DFT results

We ran PBEsol ΔSCF on r²SCAN+rVV10 geometries on a surface Si atom (bonded to 3 Si, and to F of the adsorbate; 0.3 Å below the adsorbate-free surface's top heavy atom) beside reacted HF (split into F (on Si) and H (on Si)) on Si(100)-p(2×2) (clean, buckled dimers) (coverage 0.85 per nm²) (remark: other products may be lower) and found that its core-level Si 2p3/2 binding energy (from the vacuum level of the adsorbate-free surface, calibrated to one measured line) is 105.52 eV and its core-level Si 2p3/2 binding-energy shift (relative to the substrate's own line) is 1.18 eV.
We ran PBEsol ΔSCF on r²SCAN+rVV10 geometries on a surface Si atom (bonded to 4 O, and to O of the adsorbate; 1.5 Å below the adsorbate-free surface's top heavy atom) beside intact adsorbed Hf(OMe)4 on amorphous SiO₂ with 4.1 OH groups/nm² (coverage 0.69 per nm²) (remark: its lab check passed, but had no case like this; one small patch, and a learned potential made the glass; the surface is metastable, as it has a lower form) and found that its core-level Si 2p3/2 binding energy (from the vacuum level of the adsorbate-free surface, calibrated to one measured line) is 108.77 eV and its core-level Si 2p3/2 binding-energy shift (relative to the substrate's own line) is 0.18 eV.